Simulation summary

At the r2SCAN+rVV10 level, the reaction BH3(g) → BH2* + H* (dissociative adsorption) at the two atoms of one dimer (bare Ge and bare Ge) on clean 2×1 surface of pseudomorphic Si₀.₅Ge₀.₅(001) with the Si in-plane lattice parameter (in-plane strain −2.0%) (2.36 nm² slab cell) (remark: one random arrangement of the alloy) shows a bond distance of the new B-Ge bond in the product state of 1.97 angstrom and a bond distance of the new H-Ge bond in the product state of 1.54 angstrom.
At the r2SCAN on r2SCAN+rVV10 geometries level, an S atom (bonded to H and C, and to Ir of the surface) of intact adsorbed MeSH on Ir(111), with a quarter layer of O in fcc hollows (2×2) (coverage 0.98 per nm²) shows a Bader atomic charge q(S) in the electronic ground state of 0.18 e, a Bader charge of S with the core hole (hole charge included) of -0.05 e and an increase in the adsorbate's Bader electron population with the core hole (an overestimate of the charge transfer) of 0.63.
At the rev-vdW-DF2 level, Hf-doped Ru(101̄0) (one substitutional Hf in the topmost layer) shows a height of the hafnium atom over the uppermost atoms of the pristine surface of 0.29 angstrom, a displacement Δr of Hf from its nominal lattice site of 0.29 angstrom, a shortest Hf–Ru distance of 2.72 angstrom, a Bader effective charge of Hf of 1.29 e and a largest host-lattice atomic displacement u_max of 0.09 angstrom.
According to r2SCAN+rVV10 with PBEsol's Born charges and ε∞, a rutile TiO₂ supercell (8 formula units) with 2 Y substituting for Ti and 2 Cl for O (lowest arrangement found, stress-free, space group Imma, the ideal rutile cell's axes a ≤ b, single domain at 0 K and fixed strain) (remark: this method missed its lab check; undoped rutile TiO2 comes out much too soft) has an orientationally averaged static dielectric constant of 60.0, a zero-frequency relative permittivity along a of 70.5, a zero-frequency dielectric constant for E ∥ b of 70.5 and a static k value in the c direction of 39.0.
At the transition-state theory on HSE06-D3(BJ)//r2SCAN+rVV10 level, the reaction N-H* + SiH4 → N-SiH3* + H2 on amorphous Si3N4 with 4.3 NH2 and 4.3 NH per nm² (1.16 nm² cell, gas at 10 Pa) (remark: not checked against measurements; its edge-sharing tetrahedra may be unusually reactive; one patch of a glass that a learned potential made; the slab has a lower form) shows an E_a for desorption of the gaseous product (Arrhenius, 250 °C) of 0.02 eV and a log10 of the rate coefficient for desorption of the gaseous product in s⁻¹ at 250 °C of 12.4.
At the RPBE//r2SCAN+rVV10 level, the ligand transfer O* + Hhfac → O-H* + hfac*, which hands hfac to a top Zn atom (originally bonded to 3 O) on pristine wurtzite ZnO(101̄0) (lateral cell area of 1.34 nm²) (remark: not checked against measurements; a higher saddle may lie on the way; a lower path may exist; the saddle covers only a later part of the step; the saddle covers only part of the step; the saddle may be that of another motion) shows a reverse reaction barrier of 0.07 eV.
At the r2SCAN meta-GGA level, tetragonal (P42/nmc) HfO2 with La on 6.25% of the cation sites and compensating vacancies on 1.56% of the O sites (stress-free, one quasi-random Hf30La2O63 cell) (remark: not checked against measurements; the tetragonal cell is distorted, and is tetragonal only on average) shows a shortest pseudocubic lattice parameter of 5.126 angstrom, an intermediate edge length of the pseudocubic cell of 5.137 angstrom and a longest pseudocubic axis of 5.170 angstrom.
According to r2SCAN+rVV10, the reaction Cl* + H* → HCl(g) (recombinative desorption) at neighbouring atoms of two dimers in one row (Si-Cl and Si-H) on otherwise H-capped Si(001)-(2×1) slab in which one C replaces the other atom of the first atom's dimer (2.36 nm² slab cell) (remark: the saddle may be that of another motion) has a TS distance between the Cl and H atoms that become bonded of 1.28 angstrom, a d(Si–H) at the TS (bond cleaved) of 4.88 angstrom, a d(Si–Cl) at the TS (bond cleaved) of 2.88 angstrom and a lower bound on the magnitude of the imaginary frequency at the transition state of 124 cm⁻¹.
According to PBE0-D3(BJ)/SMD//B3LYP-D4, the aqueous cleavage of the Si-N bond of SiF-NH at a corner of the cage Si4(NH)6, whose other corners bear H (a cluster model of silicon nitride) by water (helped by H3PO4) (3 further explicit waters, etchant at 1 mol/L, associative path) (remark: this method missed its lab check; in ωB97M-V/SMD it lies below a neighboring minimum, so is no barrier from that side) has a relative free energy of the second transition structure (H transfer) at 25 °C, with the sum of the isolated reactants set to zero of -5.6 kJ/mol and a ΔG‡ for H transfer via TS3 measured from the separated reactants at 25 °C of -35.1 kJ/mol.
At the r2SCAN ΔSCF on r2SCAN+rVV10 geometries level, an O atom (bonded to C and Ti; one of 4 alike) of intact adsorbed Ti(OEt)4 on hydroxylated α-cristobalite SiO₂(101) (single silanols, 4.9 OH/nm²) (coverage 0.61 × 10¹⁴ cm⁻²) (remark: not checked against measurements) shows a core-level O 1s binding-energy shift (relative to O bonded to C and Ti in gaseous Ti(OEt)4) of 0.29 eV, an initial-state part of the O 1s shift (relative to O bonded to C and Ti in gaseous Ti(OEt)4) of 0.88 eV and a final-state (screening) part of the O 1s shift (relative to O bonded to C and Ti in gaseous Ti(OEt)4) of -0.59 eV.
According to r2SCAN+rVV10, one Al atom on free-standing monolayer 1H-MoSe2 with one Mo vacancy (remark: this method missed its lab check) has an adsorption energy at the most stable site, relative to the isolated atom (positive = bound) of 7.18 eV, a most favourable site energy per Al atom relative to bulk Al of -3.44 eV and an energy at the most stable site relative to an adatom on the pristine sheet of -5.81 eV.
According to DFT (PBEsol), As on Ga's site in β-Ga2O3 (space group C2/m) (octahedral Ga site, neutral) has an on-site force constant of As along the softest direction of 13.4 eV/Å², an As self-force constant in the principal direction of intermediate stiffness of 15.0 eV/Å² and a maximum principal value of the onsite force-constant tensor Φ_ii of the arsenic atom of 17.6 eV/Å².
At the r2SCAN meta-GGA level, an O atom (neighbours Ga at 1.92 Å (which has 4 O), Ga at 1.92 Å (3 O), In at 2.39 Å (7 O), In at 2.44 Å (6 O); 3.07 Å from the defect) at an O vacancy (charge +1; the missing O was bonded to 2 In and 1 Ga; nearest metals Ga at 1.8 Å, In at 2.5 Å, In at 2.6 Å, Ga at 2.9 Å and In at 3.6 Å) in a-In-Ga-O (cation ratio In:Ga = 3:1) (remark: not checked against measurements; a learned potential made the glass; it may ionize in a larger cell; this form is never the stable one in HSE06) shows an isotropic component of the ¹⁷O hyperfine tensor of -44.6 MHz, a ¹⁷O hyperfine principal value (smallest in magnitude) of -34.4 MHz, a principal ¹⁷O hyperfine coupling constant of intermediate magnitude of -34.5 MHz and a principal ¹⁷O hyperfine coupling constant of largest magnitude of -65.0 MHz.
According to r2SCAN meta-GGA, a near-interface O vacancy with 2 N substituted for 2 O beside it, for amorphous Al₂O₃ on amorphous InGa₃Zn₂O₈ (distance from interface 1 into the amorphous InGa₃Zn₂O₈: 0.3 Å) (remark: one site in one model; shallow levels aren't counted; the defect moves or rebonds away from this site; includes a wider rearrangement of the stack) has a stable defect charge at E_F − E_V = 0, with E_V that of a-InGa₃Zn₂O₈ of 4 e and a most stable charge state when E_F lies at the CBM of a-InGa₃Zn₂O₈ of 0.00 e.
At the rev-vdW-DF2 level, an adlayer of SiF on Rh(211) (1.07 nm² cell) shows a coverage-dependent average formation energy per adsorbate, θ = 0.9 nm⁻², relative to HF, SiH₄ and H₂ in the gas phase of -3.89 eV, a coverage-dependent average formation energy per adsorbate, θ = 3.7 nm⁻², relative to HF, SiH₄ and H₂ in the gas phase of -3.75 eV, a coverage-dependent average formation energy per adsorbate, θ = 5.6 nm⁻², relative to HF, SiH₄ and H₂ in the gas phase of -3.50 eV, a coverage-dependent average formation energy per adsorbate, θ = 7.5 nm⁻², relative to HF, SiH₄ and H₂ in the gas phase of -3.38 eV, a coverage-dependent average formation energy per adsorbate, θ = 9.4 nm⁻², relative to HF, SiH₄ and H₂ in the gas phase of -3.25 eV and a coverage-dependent average formation energy per adsorbate, θ = 11.2 nm⁻², relative to HF, SiH₄ and H₂ in the gas phase of -3.07 eV.
According to harmonic transition-state theory on optB88-vdW//rev-vdW-DF2, the elementary step SiH₃Cl* → SiH₂Cl* + H* on the Si-terminated (111) surface of CoSi₂ at a preadsorbed Si coverage of 16.1 nm⁻² (simulation cell of 1.12 nm² in the surface plane) (remark: the same calculation in rev-vdW-DF2 missed its lab check on clean surfaces' barriers; DFT didn't follow the whole path) has a log10 k_f(200 °C) in s⁻¹ of 5.5, a log10 k_f(300 °C) in s⁻¹ of 6.6, a log10 k_f(400 °C) in s⁻¹ of 7.3, a log10 of the site-normalized backward rate constant in s⁻¹ at unit coverages, 300 °C of 0.2 and a log10 of the reaction probability per incident gas molecule at 300 °C of -5.5.
According to ωB97M-V/SMD//B3LYP-D4 with no outer waters, the aqueous conversion of [WO2(HPO4)(OH)2(H2O)]²⁻ (distorted octahedral, singlet, ligand bound by 1 phosphoryl O, protonated at phosphoryl O) to [WO3(H2PO4)(OH)]²⁻ (trigonal bipyramidal, singlet, ligand bound by 1 phosphoryl O, protonated at phosphoryl O ×2) (balanced by liquid water; ligand, in any protonation state: phosphate) (remark: not checked against measurements) has a ΔG° at 25 °C of -0.8 kJ/mol.
According to HSE06 on r2SCAN geometries, an O atom (bonded to 2 Ga and 2 Zn; 3.15 Å from the defect) at an O vacancy (charge +2; the missing O was bonded to 1 In and 2 Ga; nearest metals Ga at 2.2 Å, In at 2.3 Å, Ga at 2.4 Å, Ga at 3.4 Å and Zn at 3.5 Å) in amorphous multicomponent oxide with In, Ga and Zn cations in a mole ratio of 2:3:1 (remark: such values missed their lab check; a learned potential made the glass) has an oxygen-17 quadrupolar coupling C_Q of 2.40 MHz.
According to RPBE, Al substituting for Si at the coincidence interface of B20 CoSi(001) with O-terminated α-quartz SiO2(0001) (one solute atom per 1.54 nm², matched at 8:7 surface cells, rotated by 0°, SiO2 strained by 2.9% and 1.8%) (remark: not checked against measurements; an idealized interface, with no sites tried inside the SiO2; the partner has distorted; the host has moments that may be an artifact; the interface was relaxed in a higher electronic state) has a min E_seg vs. substitutional solute in bulk CoSi (E_seg < 0: segregation favored) of -0.90 eV.
According to r2SCAN+rVV10, Ti(OiPr)4 adsorbed on bare C54-TiSi2(001) (molecular adsorbate, areal density 0.64 nm⁻²) (remark: not checked against measurements; the thin slab distorts; the surface is metastable, as it has a lower form) has an E_ads (negative for stable adsorption) of -3.88 eV.
According to CCSD(T)//ωB97X-D3(BJ), gaseous CF3C≡CH (name: 3,3,3-trifluoropropyne) (remark: not checked against measurements; the ion is at best metastable) has an anion VDE of 1.05 eV.
According to LC-ωPBE-D3(BJ)/SMD//B3LYP-D4, the aqueous cleavage of the Si-O bond of Si(OH)3-OSi(OH)3 (a cluster model of SiO2) by HF2⁻ (6 further explicit waters, etchant at 1 mol/L, associative path) (remark: this method missed its lab check) has a Gibbs energy change ΔG for forming the prereaction complex from the separated reactants at 25 °C of -2.5 kJ/mol, a first transition-state free energy referenced to the reactants at infinite separation (silicon–fluorine bond formation, 25 °C) of 45.9 kJ/mol, a ΔG(separated reactants → intermediate adduct) at 25 °C of 18.6 kJ/mol, a Gibbs free energy ΔG at 25 °C of the second transition state, in which the Si–O bond breaks and H is transferred, referenced to infinitely separated reactants of 37.7 kJ/mol and a G_rel of the product complex (25 °C, reference: infinitely separated reactants) of 4.9 kJ/mol.
At the rev-vdW-DF2 level, pseudomorphic Cu on Nb(110) (remark: the same calculation in r2SCAN+rVV10 missed its lab check on wetting) shows an energy cost per film atom of growing monolayer 1 from strain-free bulk metal (negative when wetting is favoured) of -0.13 eV, a film growth energy per atom for monolayer 2, referenced to the relaxed bulk metal of 0.17 eV, a film growth energy per atom for monolayer 3, referenced to the relaxed bulk metal of 0.31 eV, a surface energy change Δγ at 1 ML, with the film metal referenced to its bulk of -0.27 J m⁻², a −E_ads per atom for the first monolayer, relative to free atoms (positive = bound) of 3.73 eV and an energy cost per atom of placing the first monolayer in the second layer, with the substrate's top layer above it of 0.80 eV.
According to r2SCAN+rVV10, a surface O atom (bonded to 2 Al, and to Hf of the adsorbate; level with the adsorbate-free surface's top heavy atom; one of 2 alike) beside the adsorbed product of the step O-H* + O-Hf(NEtMe)3* → (O)2Hf(NEtMe)2* + HNEtMe (earlier: Hf(NEtMe)4 binds at O-H and loses NEtMe as HNEtMe) on hydroxylated α-Al₂O₃(0001) slab carrying 15.3 bridging OH groups per square nanometer of surface (coverage 0.73 × 10¹⁴ cm⁻²) (remark: the product may have lower forms) has a min. O-Al bond distance of 1.79 angstrom, a maximum bond distance r_max(O–Al) of 1.93 angstrom and a surface–adsorbate O–Hf bond length of 1.92 angstrom.
According to DFT-LDA, yttrium and niobium co-doped o-HfO₂ (Pbcn), dopant contents 3.12% Y and 3.12% Nb of cation sites (no applied stress, one SQS realization with cell contents Hf₃₀YNbO₆₄) (remark: not checked against measurements) has a relative energy with respect to the ferroelectric Pca2_1 phase of 120.5 meV per formula unit.
According to rev-vdW-DF2, the band of the rock of CH3 bonded to N (the 3rd highest in wavenumber of 3 such; 2 modes per cell) at the reacting site after the step O-H* + SiMe2(NMe2)2 → O-SiMe2(NMe2)* + HNMe2 on (1̄11) facet of monoclinic HfO₂ hydroxylated to 2.3 terminal and 2.3 bridging OH sites per nm² (lateral cell size 1.3 nm²) (remark: not checked against measurements; the product may have lower forms) has an IR intensity per cell with the field normal to the surface of 1.3 km/mol.
At the RPBE level, a single Rh vacancy at the mixed Rh/Si-terminated RhSi(101) surface (MnP type) (most stable rearrangement of the surface atoms found with 1×1 periodicity) (remark: not checked against measurements) shows an effective formation energy at 300 °C relative to the stoichiometric bulk crystal of 1.03 eV.
According to rev-vdW-DF2//r2SCAN+rVV10, the reaction P (adatom) + Si (top layer) → P (top layer) + Si (adatom) (an adatom's exchange into the top layer) on clean 2×1 surface of pseudomorphic Si₀.₇₅Ge₀.₂₅(001) with the Si in-plane lattice parameter (in-plane strain −1.0%) (2.36 nm² slab cell) (remark: not checked against measurements; one random arrangement of the alloy) has an activation energy of 0.95 eV, an E_a,rev of 0.87 eV and a maximum uphill energy along the reaction pathway, from any state to any later one of 0.95 eV.
According to detailed balance with unit sticking on optB88-vdW//rev-vdW-DF2, RhF3 adsorbed on Al/Rh-terminated RhAl(110) (remark: the same calculation in rev-vdW-DF2 missed its lab check on binding energies; some starts fell apart, so it may be short-lived) has a lg(k_des/s⁻¹) at T = 200 °C of -35.1, a lg(k_des/s⁻¹) at T = 300 °C of -25.8 and a lg(k_des/s⁻¹) at T = 400 °C of -19.3.
At the HSE06 hybrid DFT level, an N atom (bonded to 1 Si at 1.88 Å, 1 Al at 1.89 Å and 2 Ga at 1.98 to 2.04 Å; 5.2 Å from the defect's centre; 0.7 Å into the Al0.25Ga0.75N from the interface at the N face (000-1) of Al0.25Ga0.75N) at an N vacancy (charge -1; 1.8 Å into the amorphous Si3N4 from the interface at the N face (000-1) of Al0.25Ga0.75N) in a stack of Si₃N₄/Al₀.₂₅Ga₀.₇₅N stack with interfaces on the polar Al₀.₂₅Ga₀.₇₅N faces (remark: one small model of the interface) shows an IAO-derived net atomic charge q(N) in the ground state of -0.95 e.
According to PW6B95-D3(BJ)//ωB97X-D3(BJ), the reactant complex of the gas-phase reaction Ru(C2H5)Cp(CO) + Si(OH)(CH3)(OSiH3)2 → RuH(OSi(CH3)(OSiH3)2)(C2H5)Cp(CO) (singlet; second reactant: a molecular model of a silanol beside a methyl; surface modeled: a low-k organosilicate) (remark: not checked against measurements) has a ΔH_298 with respect to the isolated reactants of -46.5 kJ/mol.
According to RPBE//PBE0-D3(BJ), the gas-phase reaction Al(C2H5)2Br → AlH(C2H5)Br + C2H4 (remark: the same calculation in ωB97M-V missed its lab check) has a reaction enthalpy at 298 K of 101.9 kJ/mol.